formula, case, theory, density of states within about 0.4 eV of the Fermi level [states/eV per atom]
Ta2Se, "neutral Ta vacancy (14-fold site) in a sheet, 54-atom cell", PBEsol, 0.583